We ran RPBE ΔSCF on r2SCAN+rVV10 geometries on a surface Ti atom (bonded to 5 N, and to C of the adsorbate; 0.1 Å above the adsorbate-free surface's top heavy atom) beside the adsorbed product of the step AlEt3 → AlEt2* + Et* on bare TiN(100) (coverage 0.86 per nm²) (remark: its lab check passed, but had no case like this; its calibration, in a metal, may not carry over; the product may have lower forms) and found that its Ti 2p3/2 binding energy (referenced to the Fermi level, calibrated to one measured line) is 455.00 eV.
We ran PBEsol ΔSCF on r2SCAN+rVV10 geometries on a surface Ti atom (bonded to 4 O, and to O of the adsorbate; 1.5 Å below the adsorbate-free surface's top heavy atom) beside reacted MeCHO (turned into C2H5O2 (with OH from the slab, on Ti)) on TiO2(001) (anatase, hydroxylated, terminal OH at 4.7 nm⁻²) (θ = 0.78 nm⁻²) (remark: the real surface's full reconstruction is left out; its calibration, in a metal, may not carry over; other products may be lower; less sure for a transition metal in a compound) and found that its binding energy Eb of the titanium 2p3/2 level with respect to the vacuum level of the surface without adsorbates (calibrated to one measured line) is 462.69 eV.
When a surface Ti atom (bonded to 7 Si, and to O of the adsorbate; 0.1 Å below the adsorbate-free surface's top heavy atom) beside reacted W(CO)6 (split into C6O5W (on Si and Ti) and O (on Si and Ti)) on pristine (001) facet of C54-type TiSi2 (θ = 0.64 nm⁻²) is calculated with r2SCAN ΔSCF on r2SCAN+rVV10 geometries (remark: its lab check passed, but had no case like this; the thin slab distorts; the surface is metastable, as it has a lower form; its calibration, in a metal, may not carry over; other products may be lower), the Ti 2p3/2 binding energy (referenced to the Fermi level, calibrated to one measured line) is 453.83 eV.